Computed values

WRh (space group P4/mmm), (110) surface, 9.7 Å film by r2SCAN+rVV10 -> work function 4.7 eV